| Formula | Symmetry | Case | Method | Result |
|---|---|---|---|---|
| B2 NiGa | Pm-3m | -2% isotropic strain within the (110) plane | DFT-PBEsol | lowest optical phonon at the zone centre (negative if imaginary) 201.2 cm⁻¹ |
| Ba2TiTaO6 | P4/mmm | +0.5% isotropic strain within the (001) plane | MACE-MPA-0 (machine-learned potential) | volume 13.9 Å³ per atom |
| TeGeO4 | Cmmm | - | DFT-PBEsol | electron effective mass 0.83 electron masses |
| LaGaBi2O6 | R3 | - | DFT-PBE | lowest optical phonon at the zone centre (negative if imaginary) 93.09 cm⁻¹ |